Calculations on neutral V_Nb (site 3 of 3) in Mo4Nb3 [R3m] (28-atom cell, Mo-rich) with r2SCAN meta-GGA yield a ΔEf of 3.9 eV.
Calculations on a neutral B interstitial in Hf5In3 [Cmmm] (32-atom cell, Hf-rich) with DFT (PBEsol) yield a ΔEf of -0.5 eV.
Calculations on a neutral Ir vacancy (8-fold site) in Ir3RhIn4 [I4/mmm] (32-atom cell, from the pure elements) with HSE06 hybrid DFT (remark: doubtful: it includes the strain energy of another functional's geometry) yield a ΔEf of 0.2 eV.
With r2SCAN meta-GGA, we obtain for neutral V_Zr in ZnNiCoZr [F-43m] (32-atom cell, from the pure elements) (remark: doubtful: it includes the strain energy of another functional's geometry) a ΔEf of 3.1 eV.
Calculations on a neutral Hf-on-Co antisite (site 4 of 4) in Mg3HfCo8 [P3m1] (36-atom cell, from the pure elements) with SevenNet-0 (machine-learned potential) yield a ΔEf of 0.6 eV.
Calculations on neutral V_Fe (site 2 of 2) in Zn6Fe6Hf [C2/m] (26-atom cell, from the pure elements) with MACE-MPA-0 (machine-learned potential) yield a ΔEf of 1.1 eV.
Calculations on a neutral Rh-on-In antisite (site 2 of 2) in RhPt12In3 [P4/mmm] (32-atom cell, from the pure elements) with r2SCAN meta-GGA yield a ΔEf of 1.7 eV.
With r2SCAN meta-GGA, we obtain for neutral Rb_i in rubidium calcium chloride (RbCaCl3) [R3c] (30-atom cell, from the pure elements) a ΔEf of 2.0 eV.